r2SCAN predicts that a neutral vacancy on the Pt sublattice (VPt) in CaPt₄Si₂ (P4₂/mnm) (supercell size: 28 atoms, reference: pure elements) has a formation energy of 1.61 eV. LDA gives a neutral As antisite on the Ga site (AsGa) (site 7 of 7) in Ga₇P₄As₃ (Cm) (supercell size: 42 atoms, reference: pure elements) (remark: doubtful: it includes the strain energy of another functional's geometry) a formation energy of 2.26 eV.